First-principles data

crystal & method & remark & Rh-C bond length in the transition state (breaking bond) [angstrom] & imaginary frequency of the transition state (magnitude, rigid slab) [1/cm] & q$_{Bader}$(ads) at the TS [e] & zero-point energy contribution to the forward activation barrier [eV] \\
\hline
reaction Rh(MeCp)* → Rh* + (MeCp)* on Rh(111) & rev-vdW-DF2 & DFT didn't follow the whole path & 2.07 & 32 & -0.07 & -0.10 \\